{"compound": "α-Ga2O3", "space_group": "R-3c, rhombohedral", "system": "boron-for-gallium substitution, off-centre B configuration, q = +4, n_def = 1 × 10^20 cm^-3, phonon–electron scattering omitted, directional avg.", "method": "HSE06 (partly with r2SCAN force constants) + T-matrix and Boltzmann transport", "remark": "the same calculation in r2SCAN missed its lab check on dopants that give free carriers; the defect's scattering is probably a little low; rough, as an atom is too loosely held to be harmonic", "reduction of the lattice thermal conductivity at 300 K [%]": 42, "added thermal resistivity at 300 K [m K/kW]": 50}